Calculated properties

Ta₃NbAsP₃ (Cm, no. 8) / PET-OMat-S (machine-learned potential) / transverse speed of sound in a polycrystal 3.242 km/s / elastic Debye temperature 422.8 K
HfTiMnCo (P4mm) / PET-OMat-S (machine-learned potential) / volume 14.4 Å³ per atom
SrCaZrPbO₆ (R3, no. 146), -0.8% uniaxial deformation along [1-100] / LDA / calculated band gap 2.49 eV
AuIn₃P₂Te₂ (P-4m2, no. 115) / PET-MAD-S 1.6 (machine-learned potential) / energy of formation -0.31 eV per atom